Computed values

| formula | symmetry | system | method | remark | result |
|---|---|---|---|---|---|
| SrCoCuGa2 | P4/mmm, tetragonal | - | TM | - | density of states within about 0.2 eV of the Fermi level 0.435 states/eV per atom |
| Au3AgIn5 | I-4m2, tetragonal | - | PET-OMat-S (machine-learned potential) | - | energy of formation -0.2 eV per atom |
| MoRu3Ni2 | Amm2, orthorhombic | uniaxial strain ε = +1% along [100] | r²SCAN+rVV10 | - | volume 13 Å³ per atom |
| ZrTaN2 | Pmma | - | r2SCAN meta-GGA | - | volume 11 Å³ per atom |
| MgTlO6Br | P-31c, trigonal | - | SCAN | doubtful: it includes the strain energy of another functional's geometry | energy relative to the P312 order -17.73 meV/atom |
| Mn2AlZn | P4/mmm, tetragonal | - | HISS | doubtful | volume 16 Å³ per atom |
| Nb3W2Mo4 | P-3m1 | - | GGA-PBEsol | - | bulk modulus 259 GPa |
| SrCuAs | P6_3/mmc, hexagonal | - | GGA-PBEsol | - | density of states within about 0.2 eV of the Fermi level 0.108 states/eV per atom |
| LuSbO3 | R3m, rhombohedral | - | r2SCAN meta-GGA | - | mean electron mass 0.65 electron masses |
| Li3VO4 | I-42m, tetragonal | - | RPA@r²SCAN | doubtful: it includes the strain energy of another functional's geometry | energy of formation -2.5 eV per atom |
| Ti3TaCo4Al4 | Pmm2 | - | r2SCAN meta-GGA | - | lattice constant a 3.667 Å; lattice constant b 3.728 Å; lattice constant c 11.96 Å; density 6.784 g/cm³; mean distance to the nearest neighbour 2.615 Å; shortest distance from Ta to its first shell of neighbours 2.617 Å |
| ScSbGa2O6 | R3, rhombohedral | at the lattice parameters of ScSbIn2O6 | GGA-PBEsol | - | mean electron mass 0.93 electron masses |
| TiSnSe2Te2 | P2/m, monoclinic | - | rVV10 | without LO-TO splitting | top optical phonon 243 cm⁻¹ |
| ScIn2AlN4 | P4/mmm | - | r²SCAN0 | - | calculated band gap 2.9 eV |
| ScCoTiSi2 | C2/m, monoclinic | (100) plane strained biaxially by +1% | PET-OMat-S (machine-learned potential) | - | volume 15 Å³ per atom |
| Pd2Pt6In | Imm2, orthorhombic | (100) plane strained biaxially by +1.5% | HSE06 hybrid DFT | - | calculated band gap 0.0 eV |